Calculated properties

[hybrid DFT (HSE06)] BaHgCd2GeS6 (Cc): theoretical direct gap E_g^dir = 2.73 eV, theoretical E_g (with SOC) = 2.72 eV, mass density = 4.63 g cm⁻³, energy relative to competing phases = 44 meV/atom